With PBEsol+DMFT, we obtain for Au5V (P2/m, #10) (under biaxial strain of +0.75% in the (001) plane) a largest local d moment surviving at long times in the paramagnet of 3.155 μ_B and a largest equal-time local magnetic moment of any d shell of 3.353 μ_B.